Simulation summary

Hf15SiO32 (P1) was studied in r²SCAN, where its minimum Si–O interatomic distance equals 1.72 Å and its minimum Hf–O interatomic distance equals 2.00 Å.
Within r2SCAN+rVV10, Ba2GaAsTe5 (Pnma) is found to have a minimum Ga–Te interatomic distance of 2.58 Å, a minimum As–Te interatomic distance of 2.62 Å and a minimum Ba–Te interatomic distance of 3.56 Å.